At the r2SCAN+rVV10 level, Fr<sub>2</sub>VS<sub>2</sub> in Ibam, no. 72 shows a hole mass parallel to the c-axis of 2.9 m0, a m<sub>h</sub>* (∥ a) of 16 m0 and a hole effective mass along [010] of 24 m0. According to r2SCAN+rVV10, CaAgCl<sub>3</sub> in C2/m, no. 12 has an effective mass of holes at 4° to the ab-plane normal of 4.4 m0, a hole effective mass m<sub>h</sub>* at 4° from [100] of 14 m0 and a hole effective mass along [010] of 30 m0. According to r2SCAN+rVV10, Tl<sub>4</sub>Sc<sub>3</sub>NpTe<sub>8</sub> in R-3m, no. 166 has a m<sub>h</sub> (∥ ab) of 0.36 m0 and a hole mass parallel to the c-axis of 0.17 m0. At the r2SCAN level, K<sub>3</sub>CrPu<sub>2</sub>S<sub>6</sub> in C2/m, no. 12 shows a hole effective mass m<sub>h</sub>* at 3° from [100] of 1.1 m0, a hole effective mass along [010] of 6.6 m0 and an effective mass of holes at 3° to the ab-plane normal of 19 m0. According to r2SCAN+rVV10, C14H12ClNO2 in P-1 has a hole effective mass m<sub>h</sub>* at 11° to the [01−1] axis of 3.4 m0, a hole effective mass m<sub>h</sub>* at 27° to the [1−1−1] axis of 12 m0 and a hole effective mass m<sub>h</sub>* at 8° from [100] of 15 m0. According to r2SCAN+rVV10, CaLaAsTe in R3m, no. 160 has a m<sub>h</sub> (∥ ab) of 0.78 m0 and a hole mass parallel to the c-axis of 0.64 m0. At the r2SCAN level, NaSi2BO6 in C2/c shows a m* of holes at 2° from the normal to (100) of 1.9 m0, a hole effective mass along [010] of 3.5 m0 and a m<sub>h</sub>* (2° from c) of 5.7 m0. At the r2SCAN level, PtAuTeO<sub>6</sub> in C2/c, no. 15 shows a hole effective mass m<sub>h</sub>* at 26° from [100] of 1.7 m0, a m<sub>h</sub>* along [101] of 2.9 m0 and a hole effective mass along [010] of 6.3 m0. At the r2SCAN level, KZnCO3F in No. 188 shows a m<sub>h</sub> (∥ ab) of 13 m0 and a hole mass parallel to the c-axis of 1.1 m0. According to r2SCAN+U+rVV10, NaTlFe2Br8 in C2/m has a hole effective mass along [010] of 4.4 m0, a hole effective mass m<sub>h</sub>* at 10° from [100] of 6.2 m0 and an effective mass of holes at 10° to the ab-plane normal of 20 m0. According to r2SCAN+rVV10, C<sub>8</sub>H<sub>20</sub>AgBiI<sub>5</sub>N in P-1, no. 2 has a hole effective mass m<sub>h</sub>* at 13° from [100] of 1.7 m0 and an effective mass of holes at 13° to the ab-plane normal of 4.8 m0. According to r2SCAN+rVV10, Tl<sub>2</sub>InPaCl<sub>8</sub> in P2/m, no. 10 has a m<sub>h</sub>* (4° from c) of 0.85 m0, a hole effective mass along [010] of 6.1 m0 and a m* of holes at 4° from the normal to (100) of 6.1 m0.